Simulation summary

As replacing Ga at a full screw dislocation in cubic GaP (F4̄3m) (Burgers vector 1/2⟨110⟩, line along ⟨110⟩, core structure: glide set, reconstructed with a double period, one defect per 15.4 Å of line) was studied in r²SCAN, where its shortest interatomic distance from As in the bulk crystal (charge state +1) equals 2.44 angstrom, its Löwdin charge of As in the bulk, charge state +1 equals 0.32 e and its Hirshfeld μ(As), bulk site, charge state +1 equals 0.10 Bohr magnetons.

subsurface interstitial O under the Pd(111) surface (the most weakly bound atom of an adsorbed layer of 15.1 O atoms/nm² (9 per cell), with the others left on the surface, most stable site 2.15 to 4.3 Å deep) was studied in rev-vdW-DF2 (remark: metastable, as a structure with a displaced host atom lies over 1 eV lower), where its height h of O above the top atoms of the bare surface equals -3.76 angstrom, its distance between O and the closest Pd atom equals 1.94 angstrom, its distance from O to its nearest O neighbor in the adlayer equals 5.38 angstrom and its q_Bader(O) equals -0.71 e.

Within PBEsol ΔSCF on r2SCAN+rVV10 geometries, a C atom (bonded to 3 H and C; one of 3 alike) of intact adsorbed Sc(MeCp)3 on α-cristobalite SiO₂(101) surface with 4.9 single silanol groups per nm² (coverage 0.61 per nm²) (remark: not checked against measurements; partly dissociated, with a bond stretched by over 18%) is found to have a core-level C 1s binding-energy shift (relative to C bonded to 3 H and C in gaseous Sc(MeCp)3) of -0.44 eV.

Within rev-vdW-DF2, the band of the umbrella of CH3 bonded to Ga (2 modes per cell) at the reacting site after the step GaMe3 → GaMe2* + Me* on clean Ru(0001) surface (1.0 nm² cell) (remark: such values missed their lab check in r2SCAN+rVV10; the product may have lower forms) is found to have a harmonic vibrational frequency (intensity-weighted average) of 1137 cm⁻¹.

Within DFT-LDA, a bilayer of WSiGeN4 (N-Ge-N-W-N-Si-N from the bottom) on WSi2N4 sliding from AbBcBbA BaAcAaB to AbBcBbA CbBaBbC stacking (sites lettered from the bottom, anions in capitals, strained to a common lattice) (remark: not checked against measurements) is found to have a peak interlayer shear stress (out of AbBcBbA BaAcAaB stacking) of 1148 MPa.

Within r2SCAN+rVV10, a neutral Ga atom on Si's site in H-covered Si(001)-2×1 (2.36 nm² cell) is found to have a change in the cell's outward dipole (with Ga in the top atomic layer, from the slab with Ga in the ninth atomic layer) of -0.33 e Å, a change in the cell's outward dipole (with Ga in the third atomic layer (between the dimer rows), from the slab with Ga in the ninth atomic layer) of -0.32 e Å, a change in the cell's outward dipole (with Ga in the third atomic layer (under a dimer row), from the slab with Ga in the ninth atomic layer) of -0.34 e Å, a change in the cell's outward dipole (with Ga in the fourth atomic layer (under a dimer row), from the slab with Ga in the ninth atomic layer) of -0.26 e Å, a change in the cell's outward dipole (with Ga in the sixth atomic layer, from the slab with Ga in the ninth atomic layer) of -0.15 e Å and a change in the cell's outward dipole (with Ga in the top atomic layer, without that site's H, from the slab with Ga in the ninth atomic layer) of 0.03 e Å.

MoHCp2Cl adsorbed on Mo(110) was studied in r2SCAN+rVV10//rev-vdW-DF2 (remark: the same calculation in rev-vdW-DF2 missed its lab check; an adsorbate's ring lies on the surface, and has nearly left its metal; some starts fell apart, so it may be short-lived), where its formation energy ΔE_f with respect to solid molybdenum and gaseous CH₄, HCl and H₂ equals 6.63 eV.

A substitutional sulfur impurity at the oxygen site in monoclinic Ga₂O₃ (charge +1, spin 1/2, on the O site with 3 Ga at a mean 1.91 Å, about C1 symmetry, nucleus: S with 3 Ga at 2.22 to 2.46 Å and 1 O at 2.54 Å, part of the defect and with the most spin) was studied in PBEsol on HSE06 geometries (remark: this charge is never the stable one), where its e²Qq/h of ³³S equals -25.9 MHz and its Voronoi spin population of the atom equals 0.475 electrons.